First-principles data

Formula & Symmetry & System & observed & Theory & Calculated band gap [eV] \\
\hline
Rh$_{2}$Lu & Fd$\bar{3}$m & on the lattice of LuNi2 & unstrained Rh2Lu (Laves, Fd-3m): band gap = 0 eV (a metal, no gap) & PBEsol & 0.00 \\